Calculated properties

r2SCAN+D3(BJ) gives AgAuO2 [P2/m] (1 + 1 superlattice) a volume per atom of 14.3 Å^3/atom.
PET-OMAD-S (machine-learned potential) gives BCPt$_{6}$Sr$_{2}$ [P4mm] (1 + 1 superlattice) a volume per atom of 16.0 Å^3/atom.
DFT-PBEsol predicts that WCo5 [Cmmm] has a volume per atom of 10.9 Å^3/atom.
MS0 predicts that the Cr-Co-Rh compound Cr$_{6}$CoRh [P$\bar{4}$m2] (2 + 2 superlattice) (remark: doubtful: the cell isn't fully relaxed) has a volume per atom of 11.9 Å^3/atom.
DFT (r2SCAN) predicts that LiCuAl2Se2S2 [C2] (1 + 1 superlattice) has a volume per atom of 20.5 Å^3/atom.
RPA@r2SCAN predicts that 3R-AgO$_{2}$Sc has a heat of formation of -2.49 eV/atom.
PBEsol+DMFT predicts that 3R-moly disulfide has a largest persistent d-electron local moment in the paramagnet of 0.022 μ_B and a highest instantaneous on-site magnetic moment of the d electrons of 1.725 μ_B.
DFT-PBEsol predicts that MnAl2Ge [P63/mmc] has a volume per atom of 14.2 Å^3/atom.